DFT results

When SnSrHf₂O₆ (tin strontium hafnium oxide) in #38 is calculated with GGA-PBE, the enthalpy of formation is -2.87 eV/atom. When WO₃ (tungsten oxide) in #221 is calculated with r²SCAN, the enthalpy of formation is -2.28 eV/atom. When it is measured, the formation enthalpy is -843 kJ/mol (ReO3 type). We ran GGA-PBE on BiPb₂TaO₆ (bismuth lead tantalum oxide) in #225 (remark: doubtful: it includes the strain energy of another functional's geometry) and found that its enthalpy of formation is -1.59 eV/atom. When SrAl2SnO6 in R32 is calculated with SCAN (remark: doubtful: it includes the strain energy of another functional's geometry), the enthalpy of formation is -2.76 eV/atom.